Ir migration along the Σ5 (310)[001] symmetric tilt grain boundary in fcc Rh was studied in GGA-PBEsol (remark: the same calculation in r2SCAN missed its lab check), where its barrier to iridium migration by an interstitial or interstitialcy mechanism along [001] equals 0.41 eV.